r²SCAN on r²SCAN+rVV10 geometries predicts that a surface Cu atom (bonded to 9 Cu, and to O of the adsorbate; 0.2 Å above the adsorbate-free surface's top heavy atom) beside the adsorbed product of the step AlMe2(OiPr) → AlMe(OiPr)* + Me* on clean (111) surface of copper (areal coverage of 1.14 per square nanometer) (remark: the product may have lower forms) has an atoms-in-molecules (AIM) charge on Cu in the ground state of 0.18 e and a QTAIM charge of Cu in the presence of the core hole, including the hole's charge of 0.68 e.
r2SCAN meta-GGA gives vacancy-mediated migration of Cu in Ni2Al3 in P-3m1, #164 (occupying the Ni lattice site, associated with a missing Ni atom) a Q_Bader(Cu), lowest-energy state of -2.01 e, a local magnetic moment on Cu in the most stable configuration of 0 μ_B, a relaxation volume in the lowest-energy state of 0.2 Å3, a minimum Cu-Al distance in the ground state of 2.47 Å and a minimum Cu-Ni distance in the ground state of 2.71 Å.
r2SCAN meta-GGA gives vacancy-mediated migration of Cu in NiSi2 in Fm-3m, #225 (occupying the Ni lattice site, associated with a missing Ni atom) a QTAIM (Bader) net atomic charge of Cu at the saddle point of -0.60 e, a local magnetic moment on Cu in the transition state of 0 μ_B, a relaxation volume at the saddle point of 7.3 Å3 and a minimum Cu-Si distance at the transition state of 2.31 Å.
r2SCAN meta-GGA gives Cu on Ni's site in Ni2Si in Pnma (the lowest of the inequivalent sites) a Bader charge on Cu of 0.03 e, a local magnetic moment on Cu of 0 μ_B, a relaxation volume ΔV_rel of 1.7 Å3, a minimum Cu-Si distance of 2.39 Å and a minimum Cu-Ni distance of 2.51 Å.
r2SCAN meta-GGA predicts that CuAu in P4/mmm (L10 structure) has a QTAIM atomic charge of Cu at the site neighbouring 8 Au and 4 Cu of 0.34 e and a QTAIM atomic charge of Au at the site neighbouring 8 Cu and 4 Au of -0.34 e.
r2SCAN meta-GGA gives the point defect Cu_La in hexagonal La2O3 (charge 0, atom: Cu with 4 O at 1.84 to 1.90 Å and 2 La at 3.21 Å, part of the defect) a QTAIM atomic charge of Cu in the ground state of 1.17 e.